Formula; Symmetry; Case; Method; Remark; Result
AsK2Mg2Sb; P4mm, No. 99; -; DFT-HSE06; -; calculated lowest direct bandgap 1.791 eV
HfS; I41md, No. 109; -1% equibiaxial strain in (001); DFT-HSE06; -; "calculated lowest direct bandgap 0.500 eV; energy relative to the unstrained structure 3.647 meV atom⁻¹; average in-plane normal stress (+ tensile, − compressive) -3.479 GPa"
Ba2PtSi; R3m, No. 160; -; DFT-PBEsol; -; "density of states N(E) averaged over approximately EF ± 0.2 eV 0.753 states/eV per atom; mean Fermi velocity ⟨vF⟩ 2.791 10⁵ m/s; arithmetic mean of the Voigt and Reuss shear moduli 6.66 GPa; E_VRH 17.71 GPa; stiffness matrix element C11 51.00 GPa; stiffness matrix element C12 20.74 GPa"
AgF6RbSi; P312, No. 149; -; MVS; -; electron band mass 0.70 m0
FePt2Zn; P4/mmm, No. 123; -; DFT-r2SCAN; -; "length of lattice vector a 2.799 Å; cell parameter along the c axis 7.168 Å; mass density 15.12 g cm⁻³; avg. NN distance rNN 2.668 Å"
CaClPSr; P3m1, No. 156; -; PET-OMAD-S+D3(BJ) (machine-learned potential); -; heat of formation -1.7 eV per atom
BNi2; I4/mcm, No. 140; -; PET-OMAD-S (machine-learned potential); -; minimum optical phonon frequency ω_min at the Γ point (imaginary modes negative) 150.5 cm^-1
Mo2V; C2/m, No. 12; -; DFT (LDA); -; density of states N(E) averaged over approximately EF ± 0.2 eV 0.573 states/eV per atom
C5Ta2V2W; P3m1, No. 156; -; optB88-vdW; -; density of states N(E) averaged over approximately EF ± 0.2 eV 0.804 states/eV per atom
Cl4SrZn; I41/a, No. 88; -; DFT-PBEsol; -; cell volume per atom 25 A^3/atom
CuPS2Tl2; I-4m2, No. 119; -; WC; -; heat of formation -0.1 eV per atom
As4BeMgPb2; I-4, No. 82; -; DFT-r2SCAN; without LO-TO splitting; top zone-centre optical mode 486 cm^-1